Compound & Symmetry & Method & Remark & Lowest q = 0 optical phonon frequency ν_opt (minus sign if imaginary) [cm⁻¹] \\
\hline
Hf2Ti3CN4 & I4mm & PET-OMat-S (machine-learned potential) & - & 103.9 \\
trigonal MgYNi2Ga2 & P-3m1 & SevenNet-l3i5 (machine-learned potential) & - & 62.12 \\
tetragonal ScHfAu4 & P4/mmm & PET-OMAD-S (machine-learned potential) & - & 62.72 \\
trigonal BaRhBiO6 & P312 & PBEsol & - & 87.19 \\
rhombohedral BaAu3Si & R3m & PBEsol & - & 29.94 \\
tetragonal MnRu5Al4 & P4/mmm & PET-OMat-S (machine-learned potential) & - & 82.57 \\
VSnO2 & R-3m & CHGNet 0.3.0 (machine-learned potential) & - & -35.34 \\
hexagonal CrRh2 & P6_3/mmc & PET-OMat-S (machine-learned potential) & - & 62.89 \\
rhombohedral BaGdO3 & R-3c & PBEsol & - & -42.23 \\
Pd2P & Cmc21 & MACE-MPA-0 (machine-learned potential) & doubtful: it relaxed to a cell whose proportions differ from the given one's by over 8% & 45.28 \\
monoclinic Mg4CuIn & C2/c & MACE-MPA-0 (machine-learned potential) & - & 42.93 \\
cubic Ag3ZnIn8 & Pm-3m & PBEsol & - & 53.11 \\
rhombohedral BaCa2Mg2In2 & R-3m & MACE-MPA-0 (machine-learned potential) & - & 58.65 \\
rhombohedral Co3Ag3Cu & R3m & PBEsol & - & 43.40 \\
Ca6AgGa5 & Cmmm & PBEsol & - & 45.20 \\
orthorhombic CaRuGa2 & Pnma & MACE-MPA-0 (machine-learned potential) & - & 54.49 \\
monoclinic Ba3Sc2Bi4 & C2/m & PET-OMat-S (machine-learned potential) & - & 35.83 \\
trigonal AsSeCl & P3m1 & rev-vdW-DF2 & - & 106.5 \\
tetragonal Fe4Pd4Ni5 & I4/m & EAM (force field) & - & 85.77 \\
tetragonal SrMnIrP2 & I-4m2 & PBEsol & - & 102.5 \\
TaCu5 & P4/mmm & PBEsol & - & 91.78 \\
tetragonal VNiGa & I4mm & PBEsol & - & 184.5 \\
rhombohedral Ba2Pd6AlSb & R-3m & SevenNet-0 (machine-learned potential) & - & 32.78 \\
tetragonal Ru2CoAl3 & P4/nmm & PBEsol & - & 116.1 \\